Within detailed balance with unit sticking on optB88-vdW//rev-vdW-DF2, CH2CCHC(CH2)OH adsorbed on the (010) surface of ScSi with mixed Sc/Si termination (lattice parameters c < a < b) (remark: the same calculation in rev-vdW-DF2 missed its lab check on binding energies) is found to have a log10 of the desorption rate constant in s⁻¹ (200 °C) of -14.3, a log10 of the desorption rate constant in s⁻¹ (300 °C) of -8.6 and a log10 of the desorption rate constant in s⁻¹ (400 °C) of -4.6. Within RPBE + transition-state theory with a kT/h prefactor, an Si2=N• dangling bond near the Si3N4/polar Al0.25Ga0.75N interfaces (3.3 Å into the amorphous Si3N4 from interface 2, the N face, (000-1), of Al0.25Ga0.75N against Si3N4, total charge 0, reaction: N• + H2 → N-H + H) (remark: one path at one site in one model; the released atom ends up bonded, not free; more than one step, with one saddle converged; not checked against measurements) is found to have a log10 of the zero-point-corrected reverse rate per second (at 125 °C) of -0.4 and a log10 of the zero-point-corrected reverse rate per second (at 400 °C) of 5.3. Cu substituting for Si at the Σ7 (321)[-111] symmetric tilt grain boundary in diamond-cubic Si (substituting for Si 0.9 Å from the boundary plane, charge 0, one solute atom per 1.66 nm²) was studied in DFT-r2SCAN (remark: not checked against measurements), where its segregation energy from a substitutional site in bulk Si (negative if bound) equals -1.02 eV. Within ωB97M-V//PBE0-D3(BJ), the gas-phase reaction Mo(NMe2)5 → MoH(NMe2)4 + MeN=CH2 (remark: not checked against measurements) is found to have an activation enthalpy at 298 K (one step) of 117.7 kJ/mol, a Gibbs energy of activation at 298 K and 1 bar (one step) of 118 kJ/mol, a Gibbs energy of activation at 500 K and 1 bar (one step) of 118 kJ/mol and a Gibbs energy of activation at 700 K and 1 bar (one step) of 117 kJ/mol. the reaction Ru(dmpd)2* + O* → Ru(CH3C(CH)CHC(CH2)CH3)(dmpd)* + OH* on Ru(0001) (dmpd: 2,4-dimethylpentadienyl) was studied in RPBE//rev-vdW-DF2 (remark: a lower path, on which other bonds change too, may exist), where its activation barrier from the separately adsorbed reactants equals 1.60 eV. Within rev-vdW-DF2, SiI3OC(CH3)(CHC(CH3)(O)) adsorbed on the silicon-terminated (011) surface of PtSi (indexed with b < a < c) (remark: this method missed its lab check on binding energies; a lower, chelated state may have been missed) is found to have a harmonic free energy of adsorption at 10 Pa (200 °C) of -1.16 eV, a harmonic free energy of adsorption at 10 Pa (300 °C) of -0.83 eV and a harmonic free energy of adsorption at 10 Pa (400 °C) of -0.51 eV. the reactant complex of the gas-phase oxidative addition NiCl2 + NH3 → NiH(NH2)Cl2 (triplet) was studied in PW6B95-D3(BJ)//ωB97X-D3(BJ) (remark: not checked against measurements), where its enthalpy at 298 K relative to the separated reactants equals -116.3 kJ/mol. Within DFT-r2SCAN, O-site F in amorphous In-Ga mixed oxide ([In]:[Ga] = 1:5) (at an O site originally bonded to Ga at 1.89 Å, Ga at 1.93 Å, Ga at 2.06 Å, Ga at 2.28 Å, Fermi level at the conduction band minimum, against ½F2 and ½O2) (remark: a learned potential made the glass; not checked against measurements; one site in one model; in a larger cell the conduction band may take its electrons; includes a lasting rearrangement of the glass) is found to have a formation energy (charge -1) of 0.78 eV. Within optB88-vdW//rev-vdW-DF2, Sc(C2H4)I2* → ScI2* + C2H4* on Al/Sc-terminated Al3Sc(111) (remark: this method puts whole depositions too far uphill) is found to have a reaction energy (each species adsorbed separately) of 0.12 eV. a single Mo adatom on Ag(100) was studied in r2SCAN+rVV10 (remark: this method missed its lab check on metal adatoms), where its adsorption energy from the free atom (negative if bound) equals -2.103 eV. Within rev-vdW-DF2, the reaction cyclo[CCCHCHCHCH]* → CHCHCHCHCC* on Mo/N-terminated β-Mo2N(001) (remark: not checked against measurements) is found to have a reaction energy (each species adsorbed separately) of 0.38 eV. HfRuSi in Ima2 (r2SCAN structure, axes c < a < b) was studied in DFT-r2SCAN, where its ballistic conductance per area (across the (111) plane) equals 0.279 ×10¹⁵ S/m². Within DFT-r2SCAN, manganese segregated at the Cu(111)∥N-terminated wz-AlN(000-1) coincidence interface (most stable interstitial site, one solute atom per 0.72 nm², matched at 13:9 surface cells, rotated by 13.9°, AlN strained by -2.2% and -2.2%) (remark: not checked against measurements; an idealized interface, with no sites tried inside the AlN) is found to have a segregation energy from a substitutional site in bulk Cu (negative if bound) of -0.68 eV. the surface step Si2H6* + F* ⟶ SiH3SiH2* + HF* on tetragonal MoSi2(112) terminated by Si was studied in RPBE//rev-vdW-DF2 (remark: a lower path, on which other bonds change too, may exist), where its activation barrier from the separately adsorbed reactants equals 2.00 eV. Within detailed balance with unit sticking on optB88-vdW//rev-vdW-DF2, CH3CH2CH3 adsorbed on Al/Ir-terminated IrAl(110) (remark: the same calculation in rev-vdW-DF2 missed its lab check on binding energies) is found to have a log10 of the desorption rate constant in s⁻¹ (200 °C) of 11.2, a log10 of the desorption rate constant in s⁻¹ (300 °C) of 11.8 and a log10 of the desorption rate constant in s⁻¹ (400 °C) of 12.2. The reaction O-H* + HfCl4 → O-HfCl3* + HCl on hydroxylated monoclinic ZrO2(-111), with 4.5 bridging OH per nm² (1.33 nm² cell) was studied in HSE06-D3(BJ)//r2SCAN+rVV10 (remark: not checked against measurements), where its reaction energy (from the separated reactants to the adsorbed products) equals -2.86 eV, its reaction energy (from the separated reactants to the separated products) equals -2.25 eV and its desorption energy of the gaseous product equals 0.61 eV. the SiHI3* ⟶ SiI3* + H* dissociation on the mixed Ru/Si-terminated (110) facet of RuSi (CsCl type) was studied in optB88-vdW//rev-vdW-DF2 (remark: the same calculation in rev-vdW-DF2 missed its lab check; the path may rise further; it probably has a faster way to split; only an estimate, as no saddle converged), where its activation barrier from the adsorbed reactant equals 0.24 eV and its energy of the transition state relative to the gas-phase reactant equals -0.90 eV. Within HSE06 on r2SCAN geometries, an O atom (bonded to 1 In, 1 Ga and 2 Zn; 3.09 Å from the defect) at an O vacancy (charge 0; the missing O was bonded to 3 In; nearest metals In at 1.7 Å, In at 1.8 Å, In at 2.1 Å, Zn at 3.1 Å and In at 3.2 Å) in amorphous-phase InGaZnO4 (remark: such values missed their lab check; a learned potential made the glass) is found to have a quadrupole coupling C_Q of ¹⁷O of -1.86 MHz. an isolated neutral Na–Pt atom pair (lowest electronic state found, classical scattering by the repulsive part of the potential, Pt striking Na at rest, by laboratory energy) was studied in scalar-relativistic r2SCAN (remark: not checked against measurements), where its nuclear stopping cross section (at 949 eV) equals 651 eV Å², its nuclear stopping cross section (at 2846 eV) equals 1200 eV Å², its nuclear stopping cross section (at 9486 eV) equals 2060 eV Å² and its nuclear stopping cross section (at 28457 eV) equals 3090 eV Å². Within DFT-r2SCAN, H at the Ru/TiN coincidence phase boundary, (0001) plane of Ru against the N-terminated (111) plane of TiN (most stable site, one solute atom per 1.01 nm², matched at 16:13 surface cells, rotated by 13.9°, TiN strained by 0.3% and 0.3%) (remark: an idealized interface, with no sites tried inside the TiN) is found to have a shortest H-Ru distance from the solute of 1.86 Å, a Bader charge of the H solute of -0.20 e and a Voronoi volume of the H solute of 7.4 Å³. the MoF6 adsorption complex on Si0.5Ge0.5(100)-(2x1) at an hydrogen coverage of one atom per dimer atom (coverage 0.82 per nm², reacted: split into MoF4 (on Si) and 2 × F (on Si), 2 Mo-F bonds opened) was studied in r2SCAN+rVV10 (remark: not checked against measurements; one random arrangement of the alloy; other products may be lower), where its reactive adsorption energy from the gas (negative if exothermic) equals -1.92 eV. Within HSE06 on r2SCAN geometries, InGaZnO4 (R3m) containing 3.1×10²¹ cm⁻³ of Y_In defects (25% of In sites) (crystal with Ga and Zn in separate layers, periodic array of neutral dopants, at the undoped r2SCAN lattice, no spin-orbit coupling) (remark: not checked against measurements) is found to have a band velocity relative to the undoped band's (corrected for the array's band folding, conduction band, at the level that one electron per dopant would reach) of 1, a spectral weight kept by the unfolded band (conduction band, at the level that one electron per dopant would reach) of 93 %, a share of the band on Y (conduction band, at the level that one electron per dopant would reach) of 1.7 % and a share of the band on the replaced atom before doping (conduction band, at the level that one electron per dopant would reach) of 5.7 %. Within DFT-r2SCAN, hydrogen interstitial (H_i) in a-In-Ga-Zn-O with In:Ga:Zn = 4:1:1 (charge +1, as a hydroxyl whose O is bonded to In at 2.12 Å, In at 2.21 Å, Zn at 2.36 Å, with the next O 1.81 Å from H) (remark: a learned potential made the glass; this method's wavenumbers just missed their lab check) is found to have a harmonic O-H stretch wavenumber of 3369 cm-1, a O-H bond length of 0.984 Å and a Bader charge of H of 0.61 e. A surface Al atom (bonded to 9 Al, and to Ru of the adsorbate; 0.2 Å above the adsorbate-free surface's top heavy atom; one of 3 alike) beside the adsorbed product of the step Ru(dmbd)(CO)3 → Ru(dmbd)(CO)2* + CO* (dmbd = 2,3-dimethylbutadiene) on pristine Al(111) (coverage 0.91 per nm²) was studied in r2SCAN+rVV10 (remark: the product may have lower forms), where its shortest bond length Al-Al equals 2.79 Å, its longest bond length Al-Al equals 3.00 Å and its bond length Al-Ru (to the adsorbate) equals 2.88 Å. Within DFT-r2SCAN, cubic LiPtAl2 in Fm-3m (r2SCAN structure) is found to have a mean Fermi velocity of 11.2 ×10⁵ m/s. a (10-10) slab in vacuum with 6 cation layers cleaved from bulk wurtzite GaN (space group P6_3mc) (at -2% biaxial strain, bare) was studied in one-shot HSE06 on r2SCAN+rVV10 orbitals and geometries (remark: not checked against measurements; the k-mesh can miss a band edge), where its electron affinity (from the bulk band edge, mean of both faces) equals 3.26 eV. Within CCSD(T)//ωB97X-D3(BJ), the gas-phase dissociation AuCl(PH3) → Au(PH3) + Cl (remark: not checked against measurements) is found to have a bond dissociation energy at 0 K of 4.42 eV. Y on Si's site in β-Si3N4 in P63/m (charge 0, spin 1/2, about Cs symmetry, nucleus: Si with 4 N at 1.65 to 1.78 Å, 3.72 Å from the atom with the most spin, mean of 2 alike) was studied in DD-PBE0 on HSE06 geometries (remark: the isotropic part lacks core polarization), where its isotropic ²⁹Si hyperfine coupling a equals 3.57 MHz and its axial ²⁹Si hyperfine coupling b (A∥ = a + 2b) equals -0.20 MHz. C2H3N4⁻ dissolved in water (singlet; ligand, in any protonation state: 3-amino-1,2,4-triazole) was studied in ωB97M-V/SMD//B3LYP-D4 with no outer waters, where its HOMO energy equals -7.702 eV, its LUMO energy (may be a diffuse state) equals 1.416 eV, its continuum solvation energy equals -287.4 kJ/mol and its dipole moment (about the center of mass) equals 4.70 D. Within PBE0-D3(BJ)//ωB97X-D3(BJ), the gas-phase ion-pair formation e⁻ + SiCl(OEt) → Si(OEt)⁺ + Cl⁻ + e⁻ (remark: not checked against measurements) is found to have a thermochemical threshold energy at 0 K of 7.31 eV. tetragonal-phase (P4mm) PbTiO3(001) with RuO2-terminated SrRuO3(001) top and bottom contacts shorted together (13 cation planes thick, ending in PbO, cubic perovskite SrRuO3 strained to fit the film, abrupt single-domain model) was studied in LDA on r2SCAN+rVV10 geometries (remark: not checked against measurements; a band edge is near the Fermi level in r2SCAN+rVV10, so carriers may spill into the film), where its out-of-plane electric field in the film (negative if it opposes the polarization) equals -3.9 MV/cm. Within harmonic transition-state theory on rev-vdW-DF2, the reaction cyclo[CCH2CH2CHCHCH2CH2CH]* → cyclo[CCH2CH2CHCHCHCH2CH]* + H* on Rh(211) (remark: this method missed its lab check on barriers) is found to have a log10 of the forward rate constant in s⁻¹ (200 °C) of 9.3, a log10 of the forward rate constant in s⁻¹ (300 °C) of 10.0, a log10 of the forward rate constant in s⁻¹ (400 °C) of 10.4 and a log10 of the backward rate constant in s⁻¹ (300 °C, per site at unit coverages) of 6.3.